Crystal; Case; Theory; Result
gaseous IF7⁺; doublet, in loosely held pieces, cation of: iodine heptafluoride; ωB97X-D3(BJ); "Hirshfeld charge on the I atom 1.17 e; least positive Hirshfeld charge on one F atom -0.03 e; most positive Hirshfeld charge on one F atom 0.02 e; Hirshfeld spin population on the I atom 0.00; lowest Hirshfeld spin population on one F atom 0.00; highest Hirshfeld spin population on one F atom 1"
gaseous IF5⁺; doublet, cation of: iodine pentafluoride; ωB97X-D3(BJ); "Hirshfeld charge on the I atom 1.21 e; least positive Hirshfeld charge on one F atom -0.05 e; most positive Hirshfeld charge on one F atom -0.02 e; Hirshfeld spin population on the I atom 0.32; lowest Hirshfeld spin population on one F atom -0.01; highest Hirshfeld spin population on one F atom 0.17"
gaseous ICl2⁻; singlet, anion of: iodine dichloride; ωB97X-D3(BJ); "Hirshfeld charge on the I atom -0.07 e; Hirshfeld charge on each Cl atom -0.46 e"